Computed values

1. bare TiN(100) + 5.6 H/nm², recoil ejection of TiH from the surface, single trajectory, E_recoil = 9.044 eV, TiH with its bridging ligands kicked collectively along the outward normal, 4 Ti–N + 3 H–Ti bonds to the surface, Ti depth 2.37 Å below the top atom, cell area 0.71 nm², 0 K: r2SCAN molecular dynamics magnetic moment summed over the atomic spheres of the TiH at 8.8 fs 0.72 Bohr magnetons, magnetic moment summed over the atomic spheres of the TiH at 19.3 fs 1.25 Bohr magnetons, magnetic moment summed over the atomic spheres of the TiH at 29.8 fs 1.63 Bohr magnetons, magnetic moment summed over the atomic spheres of the TiH at 41.78 fs 1.80 Bohr magnetons, magnetic moment summed over the atomic spheres of the TiH at 57.89 fs 2.13 Bohr magnetons, magnetic moment summed over the atomic spheres of the TiH at 77.25 fs 2.28 Bohr magnetons